Within harmonic transition-state theory on rev-vdW-DF2, the reaction CH3I* → CH3* + I* on Mo/Si-terminated tetragonal MoSi2(110) (remark: this method missed its lab check on barriers) is found to have a log10 of the forward rate constant in s⁻¹ at 200 °C of 6.2, a log10 of the forward rate constant in s⁻¹ at 300 °C of 7.3, a log10 of the forward rate constant in s⁻¹ at 400 °C of 8.1, a log10 kb (s⁻¹ per site, unit coverages) at 300 °C of -0.6 and a log10 of the reactive uptake coefficient per gas-surface collision at T = 300 °C of -0.1.

the dissociation step *CCHCC(O)CH2CH2CC → *CCCH2CH2CO + *CCHC on the (100) facet of Ir was studied in harmonic transition-state theory on optB88-vdW//rev-vdW-DF2 (remark: the same calculation in rev-vdW-DF2 missed its lab check on barriers), where its log10 of the forward rate constant in s⁻¹ at 200 °C equals 3.2, its log10 of the forward rate constant in s⁻¹ at 300 °C equals 5.0, its log10 of the forward rate constant in s⁻¹ at 400 °C equals 6.3 and its log10 kb (s⁻¹ per site, unit coverages) at 300 °C equals 6.1.

formation of cyclo[C(CC)CCHCHCH]* and H* from cyclo[C(CC)CHCHCHCH]* on the RuAl(110) facet with Al/Ru termination was studied in harmonic transition-state theory on rev-vdW-DF2 (remark: this method missed its lab check on barriers), where its log10 of the forward rate constant in s⁻¹ at 200 °C equals 8.2, its log10 of the forward rate constant in s⁻¹ at 300 °C equals 9.1, its log10 of the forward rate constant in s⁻¹ at 400 °C equals 9.7 and its log10 kb (s⁻¹ per site, unit coverages) at 300 °C equals 8.3.

Within harmonic transition-state theory on optB88-vdW//rev-vdW-DF2, H loss from SiH3N(CH3)2* to give SiH2N(CH3)2* and H* on the Si-terminated (111) facet of NiSi2 already carrying 8.7 Cl adatoms per nm² (lateral cell area: 1.15 nm²) (remark: the same calculation in rev-vdW-DF2 missed its lab check on clean surfaces' barriers; the surface itself rearranges; the layer rearranges into a higher form than its reference, and a lower one may exist; may be too fast, as any rise to the separated fragments isn't counted) is found to have a log10 of the forward rate constant in s⁻¹ at 200 °C of -3.8, a log10 of the forward rate constant in s⁻¹ at 300 °C of -1.1, a log10 of the forward rate constant in s⁻¹ at 400 °C of 0.7 and a log10(reaction probability per collision from the gas) at 300 °C, site blocking by the layer ignored of -12.9.